Simulation summary

Task: estimate the r²SCAN shifted to the HSE06 gap + spin-orbit coupling result for FrPbAs in R3m.
Answer: n_∞ 3.53, electronic dielectric constant 12.5, n at 589 nm 3.62, zero-frequency electronic birefringence Δn(0) 0.517, double refraction for 589 nm light 0.598 and direct optical absorption onset E_onset at 1 μm⁻¹ 0.52 eV

Q: What does r²SCAN shifted to the HSE06 gap give for NaLuZn2F8 in I422?
A: The n_∞ is 1.50, the electronic dielectric constant is 2.24, the n at 589 nm is 1.51, the zero-frequency electronic birefringence Δn(0) is 0.010, the double refraction for 589 nm light is 0.010 and the Abbe number is 94.

Q: What does r²SCAN+U shifted to the HSE06 gap give for V2(PO4)3 in P-1?
A: The n_∞ is 2.09, the electronic dielectric constant is 4.38, the n at 589 nm is 2.56, the zero-frequency electronic birefringence Δn(0) is 0.077, the double refraction for 589 nm light is 0.445 and the direct optical absorption onset E_onset at 1 μm⁻¹ is 2.08 eV.

Task: estimate the r²SCAN+U shifted to the HSE06 gap result for K2UBr5 in Pnma.
Answer: n_∞ 1.82, electronic dielectric constant 3.33, n at 589 nm 1.87, zero-frequency electronic birefringence Δn(0) 0.018, double refraction for 589 nm light 0.027 and Abbe number 21

Task: estimate the r²SCAN+rVV10 shifted to the HSE06 gap result for Y2PoS2 in P-3m1.
Answer: n_∞ 2.72, electronic dielectric constant 7.42, n at 589 nm 2.99, zero-frequency electronic birefringence Δn(0) 0.008, double refraction for 589 nm light 0.040 and direct optical absorption onset E_onset at 1 μm⁻¹ 2.82 eV

Task: estimate the r²SCAN shifted to the HSE06 gap result for ScAl7N8 in Cm.
Answer: n_∞ 2.07, electronic dielectric constant 4.29, n at 589 nm 2.11, zero-frequency electronic birefringence Δn(0) 0.027, double refraction for 589 nm light 0.030 and Abbe number 36

Task: estimate the r²SCAN shifted to the HSE06 gap result for rubidium hydrogen sulphate in P21/c.
Answer: n_∞ 1.52, electronic dielectric constant 2.31, n at 589 nm 1.53, zero-frequency electronic birefringence Δn(0) 0.038, double refraction for 589 nm light 0.039 and Abbe number 87
When it is measured, the refractive index is 1.473.

Task: estimate the r²SCAN+rVV10 shifted to the HSE06 gap result for Tb(HSeO3)(SeO3)·2H2O in P212121.
Answer: n_∞ 1.74, electronic dielectric constant 3.02, n at 589 nm 1.76, zero-frequency electronic birefringence Δn(0) 0.039, double refraction for 589 nm light 0.042 and Abbe number 45